Calculated properties

Pd2Ni2GeSi3 (Pm), +1.5% uniaxial strain along [001], other dimensions held
functional: MACE-MPA-0 (machine-learned potential)
energy relative to the unstrained cell: 2.082 meV/atom
uniaxial stress, positive in tension: 3.159 GPa

Ag2CdSn (P3m1), +1.5% equibiaxial strain in (10-10)
functional: DFT-PBE
remark: doubtful
energy relative to the unstrained cell: -1.093 meV/atom

Li2Ba2Cd3Sn3 (Cm), -1.5% equibiaxial strain in (100)
functional: DFT-PBEsol
remark: doubtful: the k-mesh, or the interpolation on it, may be too coarse
energy relative to the unstrained cell: 1.834 meV/atom
mean in-plane stress, positive in tension: -0.541 GPa

8H-ZnS, under biaxial strain of -1.5% in the (10-10) plane, other dimensions fixed
functional: SevenNet-l3i5+D3(BJ) (machine-learned potential)
energy relative to the unstrained cell: 4.973 meV/atom
mean in-plane stress, positive in tension: -2.811 GPa